ordered Ge$_{0.875}$Si$_{0.125}$ (space group No. 156); r²SCAN0; calculated E$_{gap}$: 1.42 eV
SnHf$_3$Se$_8$ (space group No. 12); GGA-PBE; calculated E$_{gap}$: 0.00 eV
ordered PbSe$_{0.25}$Te$_{0.75}$ (space group No. 166); DFT-LDA; calculated E$_{gap}$: 0.42 eV
BC$_2$N (space group No. 17), at 2 GPa; HSE06@PBE; calculated E$_{gap}$: 3.37 eV [experiment: BC2N (phase not stated) at ambient pressure: band gap = 2.0 eV]